First-principles data

* O vacancy with added 2 H near the interface of amorphous SiO<sub>2</sub> on amorphous InGaZnO<sub>4</sub> (model 2), 3.2 Å into the a-InGaZnO<sub>4</sub> from interface 1: TASK (remark: one site in one model; the glass itself may hold the carrier; the passivant doesn't stay bonded at the defect; the defect moves or rebonds away from this site; an unsure charge correction; its depth differs with its charge; the same calculation in HSE06 missed its lab check) (+4/+2) charge transition level above the VBM of amorphous InGaZnO<sub>4</sub> 2.20 eV
* V_O with added N near the a-Al<sub>2</sub>O<sub>3</sub>/a-InGaZnO<sub>4</sub> interface, 0.6 Å into the a-Al<sub>2</sub>O<sub>3</sub> from interface 1: DFT-HSE06 (remark: one site in one model; a metastable level; the glass itself may hold the carrier; includes a wider rearrangement of the stack; its depth differs with its charge; this method missed its lab check) (+2/+1) charge transition level above the VBM of amorphous InGaZnO<sub>4</sub> 1.95 eV, (+1/0) charge transition level above the VBM of amorphous InGaZnO<sub>4</sub> 1.73 eV